First-principles data

We ran rev-vdW-DF2 on the splitting of surface-bound CH₃OH into surface-bound CH₂OH and H on the rhodium (111) surface already carrying 1.9 cyclopentadienyl ligands per square nanometer (1.57 nm² cell) (remark: this method missed its lab check on clean surfaces' barriers; any barrier to entering the layer is left out) and found that its energy of the transition state relative to the gas-phase reactant is 0.11 eV.
We ran optB88-vdW//rev-vdW-DF2 on the reaction Ru(C6H6)(tmm)* → Ru(CH2C(CH)CH2)(C6H6)* + H* on Ru(0001) precovered with 10.1 O per nm² (1.59 nm² cell, tmm: trimethylenemethane) (remark: the same calculation in rev-vdW-DF2 missed its lab check on clean surfaces' barriers; any barrier to entering the layer is left out) and found that its energy of the transition state relative to the gas-phase reactant is -0.07 eV.
We ran rev-vdW-DF2 on the reaction Mo(CH2CHCH2)Cp(CO)2* → Mo(CH2CHCH2)Cp(CO)* + CO* on Mo(321) precovered with 1.8 CH2CHCH2 per nm² (1.67 nm² cell) (remark: this method missed its lab check on clean surfaces' barriers; the layer rearranges into a higher form than its reference, and a lower one may exist; the search may have missed a lower arrangement of the layer) and found that its energy of the transition state relative to the gas-phase reactant is -4.79 eV and its energy of the transition state less that on the clean surface, both relative to the gas is 0.39 eV.
We ran r²SCAN+rVV10//rev-vdW-DF2 on the reaction Ir(MeCp)(chd)* → Ir(MeCp)* + chd* on Ir(111) precovered with 1.2 (MeCp) per nm² (1.61 nm² cell, chd: 1,3-cyclohexadiene) (remark: the same calculation in rev-vdW-DF2 missed its lab check on clean surfaces' barriers; the path may rise further; any barrier to entering the layer is left out; only an estimate, as no saddle converged) and found that its energy of the transition state relative to the gas-phase reactant is -0.19 eV.
When the splitting of adsorbed Ti(CH₃)Cl₃ into adsorbed Ti(CH₂)Cl₃ and one hydrogen adatom on Al-terminated Al₃Ti(110) with aluminum predeposited at an areal density of 17.1 atoms/nm² (1.4 nm² cell) is calculated with optB88-vdW//rev-vdW-DF2 (remark: the same calculation in rev-vdW-DF2 missed its lab check on clean surfaces' barriers; DFT didn't follow the whole path), the energy of the transition state relative to the gas-phase reactant is -0.19 eV.
When the decomposition of SiHCl₃* to SiHCl₂* + Cl* over silicon-terminated tetragonal WSi₂(112) with preadsorbed bromine (6.4 atoms/nm²) (1.24 nm² cell) is calculated with optB88-vdW//rev-vdW-DF2 (remark: the same calculation in rev-vdW-DF2 missed its lab check on clean surfaces' barriers; the layer has a lower arrangement that the search missed; the barrier may be too high, as the path starts above the reactants' lowest state; the surface itself rearranges; the layer rearranges into a higher form than its reference, and a lower one may exist), the energy of the transition state relative to the gas-phase reactant is 1.55 eV and the energy of the transition state less that on the clean surface, both relative to the gas is 1.49 eV.
When the SiH₃N(CH₃)₂* → N(CH₃)₂* + SiH₃* step on Si-terminated CoSi₂(111) already holding 3.6 CO* per nm² (1.12 nm² cell) is calculated with RPBE//rev-vdW-DF2 (remark: a lower path may have been missed; any barrier to entering the layer is left out), the energy of the transition state relative to the gas-phase reactant is 1.08 eV.
We ran RPBE//rev-vdW-DF2 on the reaction Ni(Me-amd)2* → Ni(CH3NC(CH3)NCH2)(Me-amd)* + H* on Al/Ni-terminated NiAl(110) precovered with 12.2 Al per nm² (1.64 nm² cell, Me-amd: N,N'-dimethylacetamidinate) (remark: the surface itself rearranges) and found that its energy of the transition state relative to the gas-phase reactant is -1.04 eV.
We ran RPBE//rev-vdW-DF2 on SiI₃OCH₃* dissociation to SiI₂OCH₃* + I* over Si-terminated HfSi(210) (lattice constants b < c < a) (remark: it probably has a faster way to split) and found that its energy of the transition state relative to the gas-phase reactant is -1.15 eV.
We ran optB88-vdW//rev-vdW-DF2 on the surface reaction AlH(CH₃)₂(a) → AlH(CH₃)(a) + CH₃(a) on Al-terminated RuAl(100) with F preadsorbed at 13.0 atoms nm⁻² (1.07 nm² cell) (remark: the same calculation in rev-vdW-DF2 missed its lab check on clean surfaces' barriers; the barrier may be too high, as the path starts above the reactants' lowest state; the saddle has no imaginary mode on a rigid slab; the surface itself rearranges; the layer rearranges into a higher form than its reference, and a lower one may exist; any barrier to entering the layer is left out; the saddle is mainly another motion than the bond's breaking) and found that its energy of the transition state relative to the gas-phase reactant is -0.57 eV.
We ran RPBE//rev-vdW-DF2 on the reaction SiH3N(CH3)2* → SiH2N(CH3)2* + H* on Si-terminated C54-TiSi2(111) precovered with 10.3 Cl per nm² (1.36 nm² cell) (remark: the layer has a lower arrangement that the search missed; the surface itself rearranges; counts from the reactant's rearranged layer; the top may be too high, as its layer is in a higher form than the reactant's; may include a further rebuilding of the surface) and found that its energy of the transition state relative to the gas-phase reactant is 2.69 eV.
When the reaction Ti(N(CH3)2)2Cl2* → Ti(N(CH3)2)Cl2* + N(CH3)2* on Al-terminated γ-TiAl(110) precovered with 6.6 H per nm² (1.37 nm² cell) is calculated with rev-vdW-DF2 (remark: this method missed its lab check on clean surfaces' barriers; counts from the reactant's rearranged layer), the energy of the transition state relative to the gas-phase reactant is -1.79 eV and the energy of the transition state less that on the clean surface, both relative to the gas is -0.13 eV.
When the reaction MoF6* → MoF5* + F* on Si-terminated Mo3Si(110) precovered with 14.8 F per nm² (1.35 nm² cell) is calculated with r²SCAN+rVV10//rev-vdW-DF2 (remark: the same calculation in rev-vdW-DF2 missed its lab check on clean surfaces' barriers; the layer has a lower arrangement that the search missed; the saddle has no imaginary mode on a rigid slab; the surface itself rearranges; the layer rearranges into a higher form than its reference, and a lower one may exist; may include a further rebuilding of the surface; any barrier to entering the layer is left out), the energy of the transition state relative to the gas-phase reactant is -0.68 eV.